Computed values

crystal & symmetry & case & theory & n(0) (IPA) & IPA birefringence Δn(0) in the static limit \\
\hline
monoclinic SrCaCrTiO$_6$ & Pc, no. 7 & gap: own, wavelength: 589, thickness: 500 & r2SCAN+U with independent particles and r2SCAN+U's gap, at long wavelengths & 2.64 & 0.077 \\